{"formula": "orthorhombic CuPdMg₃(100) slab", "sg": "Cmcm", "case": "8.9 Å thick", "xc": "PET-OMat-S (machine-learned potential)", "surface formation energy [J/m2]": 0.9}
{"formula": "La2PtGa", "sg": "P21/m", "case": "(010) surface, 10.8 Å film", "xc": "SG4", "remark": "doubtful: it includes the strain energy of another functional's geometry", "surface formation energy [J/m2]": 1.0}
{"formula": "tetragonal Cu₄Au₅Ge(110) slab", "sg": "P4/mmm", "case": "4.4 Å thick", "xc": "PET-OMat-S (machine-learned potential)", "surface formation energy [J/m2]": 0.9}
{"formula": "Ga3NP2", "sg": "I-4m2", "case": "(100) surface, 3.6 Å film", "xc": "PET-OMat-S (machine-learned potential)", "surface formation energy [J/m2]": 0.5}
{"formula": "Ga5PAs2Sb2", "sg": "Cm", "case": "(010) surface, 6.1 Å film", "xc": "MACE-MPA-0 (machine-learned potential)", "surface formation energy [J/m2]": 0.5}
{"formula": "orthorhombic Ga₂Zn₃Mg₃(010) slab", "sg": "Cmcm", "case": "10.2 Å thick", "xc": "N12", "remark": "doubtful: it includes the strain energy of another functional's geometry", "surface formation energy [J/m2]": 0.8}
{"formula": "tetragonal PdCa₂H₄(100) slab", "sg": "I4/mmm", "case": "7.0 Å thick", "xc": "DFT-r2SCAN", "surface formation energy [J/m2]": 0.9}
{"formula": "tetragonal PtIr(100) slab", "sg": "P4/nmm", "case": "8.2 Å thick", "xc": "DFT-HSE06", "remark": "doubtful: it includes the strain energy of another functional's geometry", "surface formation energy [J/m2]": 2.7}
{"formula": "hexagonal Zr₂Se(112̄0) slab", "sg": "P6₃/mmc", "case": "5.2 Å thick", "xc": "DFT-PBEsol", "surface formation energy [J/m2]": 1.6}
{"formula": "monoclinic SnBi₂FeO₆(010) slab", "sg": "P2₁/c", "case": "6.0 Å thick", "xc": "SevenNet-0 (machine-learned potential)", "surface formation energy [J/m2]": 0.5}
{"formula": "orthorhombic In₂Pd(010) slab", "sg": "Fddd", "case": "4.9 Å thick", "xc": "DFT-PBEsol", "surface formation energy [J/m2]": 0.9}
{"formula": "NaAlSi", "sg": "P4/nmm", "case": "(100) surface, 12.3 Å film", "xc": "DFT-PBEsol", "surface formation energy [J/m2]": 0.7}